First-principles data

| Compound | Theory | Remark | 0 K bond dissociation energy [eV] |
|---|---|---|---|
| gas-phase dissociation As(NH2)(NHtBu)2 → As(NH2)(NHtBu) + NHtBu | r2SCAN-D4//ωB97X-D3(BJ) | not checked against measurements | 2.51 |